TaWRu3Co3 (No. 99) by SevenNet-0 (machine-learned potential) -> B_0 261 GPa